Simulation summary

cubic Au₇Ir [Fm3̄m, No. 225]
functional: vdW-DF2
formation energy per atom: 0.16 eV per atom

monoclinic Co₃WNb [Cc, No. 9]
functional: GAM
remark: doubtful: it includes the strain energy of another functional's geometry
formation energy per atom: 0.24 eV per atom

BaSr3Pt4Te4 [C2/m]
functional: SG4
remark: doubtful: it includes the strain energy of another functional's geometry
formation energy per atom: -1.04 eV per atom

tetragonal Rh₅VNb₄ [P4/mmm, No. 123]
functional: DFT-LDA
remark: doubtful: it includes the strain energy of another functional's geometry
formation energy per atom: -0.41 eV per atom